DFT results

With DFT-PBEsol, we obtain for the band of the bend of OH bonded to Hf and Si (one mode per cell) at the reacting site before the step O-HfBr3* + H2O → O-HfBr2(OH)* + HBr (earlier: HfBr4 binds at O-H and loses Br as HBr) on SiO2(101) (α-cristobalite, 4.9 single silanols/nm²) (lateral cell size 1.6 nm²) (remark: not checked against measurements) an infrared intensity I⊥ (per cell, field perpendicular to the surface plane) of 110 km/mol.